Simulation summary

Task: estimate the PBE0-D3(BJ) result for the gas-phase reaction SnCl4(NH3) → SnCl4 + NH3.
Answer: Sn-N distance to the leaving ligand in the reactant 2.340 Å, total Wiberg-Mayer bond order to the leaving ligand 0.34, relaxed force constant of the bond that breaks 70 N/m, Bader charge on the leaving ligand in the reactant 0.14 e and electronic dissociation energy to unrelaxed fragments 112 kJ/mol

Task: estimate the PBE0-D3(BJ) result for the gas-phase reaction Sn(NHtBu)4 → Sn(NHtBu)3 + NHtBu.
Answer: Sn-N distance to the leaving ligand in the reactant 2.032 Å, total Wiberg-Mayer bond order to the leaving ligand 0.80, relaxed force constant of the bond that breaks 253 N/m, Bader charge on the leaving ligand in the reactant -0.54 e and electronic dissociation energy to unrelaxed fragments 300 kJ/mol

Task: estimate the PBE0-D3(BJ) result for the gas-phase reaction SnCl3(NHEt) → SnCl3 + NHEt.
Answer: Sn-N distance to the leaving ligand in the reactant 1.998 Å, total Wiberg-Mayer bond order to the leaving ligand 0.86, relaxed force constant of the bond that breaks 272 N/m, Bader charge on the leaving ligand in the reactant -0.42 e and electronic dissociation energy to unrelaxed fragments 275 kJ/mol

Q: What does PBE0-D3(BJ) give for the gas-phase reaction SnCl2(NH2Me) → SnCl2 + MeNH2?
A: The Sn-N distance to the leaving ligand in the reactant is 2.351 Å, the total Wiberg-Mayer bond order to the leaving ligand is 0.44, the relaxed force constant of the bond that breaks is 81 N/m, the Bader charge on the leaving ligand in the reactant is 0.13 e and the electronic dissociation energy to unrelaxed fragments is 119 kJ/mol.

Task: estimate the PBE0-D3(BJ) result for the gas-phase reaction SnMe3(NMe2) → SnMe3 + NMe2.
Answer: Sn-N distance to the leaving ligand in the reactant 2.046 Å, total Wiberg-Mayer bond order to the leaving ligand 0.78, relaxed force constant of the bond that breaks 250 N/m, Bader charge on the leaving ligand in the reactant -0.58 e and electronic dissociation energy to unrelaxed fragments 268 kJ/mol

Q: What does PBE0-D3(BJ) give for the gas-phase reaction SnCl3(NiPr2) → SnCl3 + NiPr2?
A: The Sn-N distance to the leaving ligand in the reactant is 1.987 Å, the total Wiberg-Mayer bond order to the leaving ligand is 0.86, the relaxed force constant of the bond that breaks is 281 N/m, the Bader charge on the leaving ligand in the reactant is -0.40 e and the electronic dissociation energy to unrelaxed fragments is 261 kJ/mol.

Q: What does PBE0-D3(BJ) give for the gas-phase reaction SnCl3(NSi2H6) → SnCl3 + NSi2H6 (NSi2H6: disilylamido)?
A: The Sn-N distance to the leaving ligand in the reactant is 1.993 Å, the total Wiberg-Mayer bond order to the leaving ligand is 0.80, the relaxed force constant of the bond that breaks is 316 N/m, the Bader charge on the leaving ligand in the reactant is -0.49 e and the electronic dissociation energy to unrelaxed fragments is 332 kJ/mol.

Q: What does PBE0-D3(BJ) give for the gas-phase reaction SnH3(NEtMe) → SnH3 + NEtMe?
A: The Sn-N distance to the leaving ligand in the reactant is 2.040 Å, the total Wiberg-Mayer bond order to the leaving ligand is 0.82, the relaxed force constant of the bond that breaks is 255 N/m, the Bader charge on the leaving ligand in the reactant is -0.53 e and the electronic dissociation energy to unrelaxed fragments is 252 kJ/mol.

Task: estimate the PBE0-D3(BJ) result for the gas-phase reaction SnCl(NMe2)3 → SnCl(NMe2)2 + NMe2.
Answer: Sn-N distance to the leaving ligand in the reactant 2.006 Å, total Wiberg-Mayer bond order to the leaving ligand 0.82, relaxed force constant of the bond that breaks 272 N/m, Bader charge on the leaving ligand in the reactant -0.50 e and electronic dissociation energy to unrelaxed fragments 261 kJ/mol